Q: What does DFT-PBE give for TaNbO5 (space group P2/m) (at 20 GPa)?
A: The mh* (harmonic average over directions) is 2.575 mₑ.

Task: estimate the PBE+D3 result for MgGeSn₂N₄ (space group C2).
Answer: mh* (harmonic average over directions) 0.805 mₑ